Crystal  Space group  Case  Theory  Remark  Result
As4 Fe5  Imm2  -  r2SCAN  -  volume 14.7 Å³/atom
(100)-oriented Al1 Co2 U2 surface  P4/mbm  film thickness 10.5 Å  GAM  doubtful  density of states within about 0.2 eV of the Fermi level 1.903 states/eV per atom; spin polarisation near the Fermi level 60.64 %; largest spin moment on one atom 2.873 μB